1. Cu2Te2O5Cl2 (space group P-4): r2SCAN meta-GGA band-gap shift per unit pressure -2.5 meV/GPa, computed volume deformation potential of the band gap a_V 0.06 eV, computed volume deformation potential of the minimum direct band gap -0.27 eV, logarithmic volume derivative of the magnetic moment 0.13, hydrostatic bulk modulus 25.5 GPa
2. monoclinic GeVF5 (space group C2/c): r2SCAN+U band-gap shift per unit pressure -34.4 meV/GPa, computed volume deformation potential of the band gap a_V 0.81 eV, computed volume deformation potential of the minimum direct band gap 0.20 eV, logarithmic volume derivative of the magnetic moment 0.04, hydrostatic bulk modulus 23.5 GPa
3. monoclinic C5H8N2O3 (space group P21): r2SCAN+rVV10 band-gap shift per unit pressure -105 meV/GPa, computed volume deformation potential of the band gap a_V 1.95 eV, computed volume deformation potential of the minimum direct band gap 1.96 eV, hydrostatic bulk modulus 18.5 GPa
4. triclinic C24H14F12N4O8Rh2 (space group P-1): r2SCAN+rVV10 band-gap shift per unit pressure 25.2 meV/GPa, computed volume deformation potential of the band gap a_V -0.28 eV, computed volume deformation potential of the minimum direct band gap -0.25 eV, hydrostatic bulk modulus 10.9 GPa
5. orthorhombic HfCrAgS4 (space group Imma): r2SCAN meta-GGA band-gap shift per unit pressure -32.5 meV/GPa, computed volume deformation potential of the band gap a_V 2.64 eV, computed volume deformation potential of the minimum direct band gap 2.64 eV, logarithmic volume derivative of the magnetic moment 0.43, hydrostatic bulk modulus 81.2 GPa
6. monoclinic VSnSrO5 (space group C2/c): r2SCAN+U band-gap shift per unit pressure 8.9 meV/GPa, computed volume deformation potential of the band gap a_V -0.94 eV, computed volume deformation potential of the minimum direct band gap -1.42 eV, logarithmic volume derivative of the magnetic moment 0.10, hydrostatic bulk modulus 105 GPa
7. triclinic V6MgO5F19 (space group P1): r2SCAN+U+rVV10 band-gap shift per unit pressure -12.7 meV/GPa, computed volume deformation potential of the band gap a_V 0.41 eV, computed volume deformation potential of the minimum direct band gap 0.40 eV, logarithmic volume derivative of the magnetic moment 0.03, hydrostatic bulk modulus 32.5 GPa
8. monoclinic C12H8N4O14Pr2 (space group C2/c): r2SCAN+rVV10 (remark: 4f levels left out) band-gap shift per unit pressure -130 meV/GPa, computed volume deformation potential of the band gap a_V 3.10 eV, computed volume deformation potential of the minimum direct band gap 3.10 eV, hydrostatic bulk modulus 23.8 GPa
9. monoclinic Zn2O2F4 (space group C2/m): r2SCAN+rVV10 band-gap shift per unit pressure 172 meV/GPa, computed volume deformation potential of the band gap a_V -4.20 eV, computed volume deformation potential of the minimum direct band gap -2.33 eV, logarithmic volume derivative of the magnetic moment -0.02, hydrostatic bulk modulus 24.5 GPa
10. Zn2Fe3VO8 (space group C2/m): r2SCAN+U band-gap shift per unit pressure -11.2 meV/GPa, computed volume deformation potential of the band gap a_V 2.06 eV, computed volume deformation potential of the minimum direct band gap 1.58 eV, logarithmic volume derivative of the magnetic moment 0.12, hydrostatic bulk modulus 185 GPa
11. spinel magnesium indium oxide (space group Fd-3m): r2SCAN meta-GGA band-gap shift per unit pressure 35.6 meV/GPa, computed volume deformation potential of the band gap a_V -5.27 eV, computed volume deformation potential of the minimum direct band gap -5.27 eV, hydrostatic bulk modulus 148 GPa
12. orthorhombic Y3O4Cl (space group Cmcm): r2SCAN meta-GGA band-gap shift per unit pressure 21.8 meV/GPa, computed volume deformation potential of the band gap a_V -2.42 eV, computed volume deformation potential of the minimum direct band gap -2.42 eV, hydrostatic bulk modulus 111 GPa